At the PET-OMAD-S (machine-learned potential) level, In4Ga3N3As4 (R3m) (remark: without LO-TO splitting) shows a highest optical phonon frequency at Γ of 599 cm⁻¹.
According to PET-OMat-S (machine-learned potential), stannite Cu2HgSiTe4 (remark: without LO-TO splitting) has a highest optical phonon frequency at Γ of 334 cm⁻¹.
According to GGA-PBEsol, chalcopyrite CuInTe2 (uniaxially strained by -2% along [100]) (remark: without LO-TO splitting) has a highest optical phonon frequency at Γ of 183 cm⁻¹.
At the HSE level, MgCd7SSe7 (P3m1) (-0.5% biaxial strain in the (0001) plane) (remark: without LO-TO splitting) shows a highest optical phonon frequency at Γ of 307 cm⁻¹.